Li2NiAsH (R3m)
functional: DFT (r2SCAN)
magnetic moment: 0.00 μB per atom